compound & symmetry & case & functional & remark & result \\
\hline
Cs2CaCdI6 & P-3m1 & (10-10) surface, 7.1 Å film & HSE06 hybrid DFT & - & mean distance to the nearest neighbour 3.194 Å; distance between the film's outermost nuclei 4.785 Å; shortest distance between two atoms 2.952 Å \\
Ca$_{3}$Li$_{4}$Si$_{2}$N$_{6}$ & C2/m, no. 12 & neutral N self-interstitial (N$_\text{i}$), 30-atom simulation cell, with respect to the elemental phases & r²SCAN+D3(BJ)-ATM & doubtful: it includes the strain energy of another functional's geometry & formation energy 2.29 eV \\
Au$_{3}$NbZr$_{4}$ & P4/mmm, no. 123 & In incorporated on the Au sublattice (InAu) (8-fold site), 1 of 12 replaced & r²SCAN+D3(BJ)+SOC & - & density of states within about 0.4 eV of the Fermi level 1.035 states/eV per atom \\
Au4CuGa & - & (010) film, about 11 Å thick ({001} on the underlying tetragonal axes), with Pd for the outermost Au & HSE06 hybrid DFT & - & calculated band gap 0.00 eV \\